isolated neutral Ne–Br atom pair, lowest-energy spin-unrestricted solution found; scalar-relativistic r2SCAN; net unpaired electron count at an internuclear distance of 1.6 Å 1; net unpaired electron count at an internuclear distance of 1.8 Å 1; net unpaired electron count at an internuclear distance of 2 Å 1; net unpaired electron count at an internuclear distance of 2.2 Å 1; net unpaired electron count at an internuclear distance of 2.4 Å 1; net unpaired electron count at an internuclear distance of 2.6 Å 1
single Ru adatom on the Ta(110) surface alloy with 25 at.% Zn in the outermost layer; transition-state theory on PBEsol with r2SCAN+rVV10's prefactor (remark: not checked against measurements; the added element's arrangement is assumed); k_hop per path along the easiest direction (T = 25 °C) 5.9e-08 s⁻¹; k_hop per path along the easiest direction (T = 100 °C) 0.00055 s⁻¹; k_hop per path along the easiest direction (T = 250 °C) 18 s⁻¹; k_hop per path along the easiest direction (T = 400 °C) 6000 s⁻¹
MgAl2O4 spinel (Fd-3m), Mo on Mg's site, with the pure elements as reservoirs; HSE06 (remark: a hybrid suits this metal reservoir poorly; not checked against measurements); formation energy (charge 0, Fermi level at VBM) 7.02 eV; formation energy (charge -1, Fermi level at VBM) 13.18 eV; formation energy (charge -2, Fermi level at VBM) 20.18 eV
amorphous multicomponent oxide with In, Ga and Zn cations in a mole ratio of 1:3:2, O atom (bonded to 1 In, 1 Ga and 1 Zn; 3.25 Å from the defect) at interstitial H (charge -1; as H on metal; nearest metals Ga at 1.6 Å, Zn at 2.0 Å, Ga at 2.6 Å, Ga at 2.9 Å and Ga at 3.0 Å); r2SCAN (remark: not checked against measurements; a learned potential made the glass; usually not the lowest form at this charge; without the cell's charged background, about 0.2 eV higher per unit of positive charge; with the core hole its sign may differ); initial-state oxygen 1s core-electron binding energy minus its mean value in the film without defects -0.24 eV; initial-state O 1s core-level binding energy shift relative to the same atom in the defect-free structure -0.13 eV
F on O's site in amorphous InGaZnO4, at an O site originally bonded to Ga at 1.89 Å, Zn at 2.02 Å, In at 2.18 Å, Fermi level at the conduction band minimum, against ½F2 and ½O2; HISS (remark: a learned potential made the glass; not checked against measurements; one site in one model); E_f (q = +1) -0.64 eV; E_f (q = -1) 1.38 eV
polar orthorhombic (Pca21) ZrO2 with Sn on 12.5% of the cation sites, stress-free, one quasi-random Zr28Sn4O64 cell, uniform polarization reversal with the polar and spacer layers swapping roles; r2SCAN+rVV10; average anion displacement relative to the cations 0.524 Å; path-averaged effective charge of an anion -1.94 e
AlSb (F-43m), Ca on Al's site at the intrinsic stacking fault on (111), charge -1; r2SCAN (VASP) (remark: not checked against measurements; uncertain by about 0.005 eV from the potential step across the fault); dopant segregation energy at the site closest to the fault plane, taken from the side of the polar fault with the lower dopant energy, negative values meaning segregation is favored -0.129 eV
Nb vacancy on Al/Nb-terminated D022 Al3Nb(112), unreconstructed surface; r2SCAN + transition-state theory with r2SCAN vibrations (remark: this method missed its lab check on pure metals' adatoms; a lower path may exist; uses lower magnetic states in which it wasn't relaxed; an unusually large prefactor, for which the harmonic approximation is untested); log10 D_defect (cm²/s) at 300 °C, ∥ [11-1] -45.2; log10 [δ_sD_s (cm³/s)] along [11-1], 100 °C, stoichiometric compound -83.0; log10 [δ_sD_s (cm³/s)] along [11-1], 300 °C, stoichiometric compound -56.5; log10 [δ_sD_s (cm³/s)] along [11-1], 400 °C, stoichiometric compound -49.1
surface step SiH4* + Br* ⟶ SiH3* + HBr* on C54-type TiSi2(111) terminated by Si; harmonic transition-state theory on optB88-vdW//rev-vdW-DF2 (remark: the same calculation in rev-vdW-DF2 missed its lab check on barriers); 300 °C reverse rate constant per site at unit coverages, log10(k/s⁻¹) 10.2
gaseous BMe2(NMe2); PBE0-D3(BJ); B-L bond length (L bound through C) 1.579 Å; B-L bond length (L bound through N) 1.405 Å; central B atomic charge from intrinsic atomic orbitals 0.32 e; atoms-in-molecules (AIM) charge of the central B atom 2.05 e
Si(111), with one H on each top Si atom, etch step (*Si)GeBr3 + HF(g) + H2O(g) → *SiH + GeBr3F(g) + H2O(g) (HF breaking the last Ge-Si back bond, with H2O as the proton's relay), 1.15 nm² cell; HSE06-D3(BJ)//r2SCAN+rVV10 (remark: not checked against measurements); total adsorption energy of the two co-adsorbed reactants (negative for exothermic adsorption) -0.79 eV; relative energy of the separated products (separated reactants = 0) 0.72 eV; energy of reaction from infinitely separated reactants to surface-bound products prior to desorption 0.05 eV; product desorption energy (total for both gas molecules) 0.66 eV
CH3 adsorbed on Al/Ir-terminated IrAl(110); r2SCAN+rVV10//rev-vdW-DF2 (remark: the same calculation in rev-vdW-DF2 missed its lab check on binding energies); Gibbs free energy change on adsorption (harmonic) at 200 °C and 10 Pa -0.75 eV; Gibbs free energy change on adsorption (harmonic) at 300 °C and 10 Pa -0.52 eV; Gibbs free energy change on adsorption (harmonic) at 400 °C and 10 Pa -0.30 eV